At the PBEsol level, tetragonal YErNi$_{2}$Sb$_{2}$ in P$\bar{4}$m2 shows an electronic DOS in a window of about ±0.4 eV centered on the Fermi energy of 1.132 states/eV per atom, a spin polarization near the Fermi level of -66.31 %, a maximum atom-resolved spin moment of 2.632 μB and a ΔE$_{mix}$ vs. F$\bar{4}$3m ErNiSb and F$\bar{4}$3m YNiSb of 1.936 meV per atom.